DFT results

When a neutral vacant Zn site in PtCu6Zn [P4/mmm] (32-atom cell, μi = μi(pure element)) is calculated with LDA (remark: doubtful: it includes the strain energy of another functional's geometry), the formation enthalpy is 2.57 eV.